With r2SCAN with HSE06 band edges, we obtain for interstitial aluminum (Al_i) in wurtzite zinc(II) oxide (space group P63mc) (remark: a lower state may be missing; a further charge may be stable) a highest stable charge of 3 e and a lowest stable charge of 2 e. With DD-RSH-CAM, we obtain for selenium on the nitrogen site (SeN) in wurtzite aluminum nitride (space group P63mc) (remark: a further charge may be stable; this method missed its lab check) a highest stable charge of 1 e and a lowest stable charge of 0.00 e.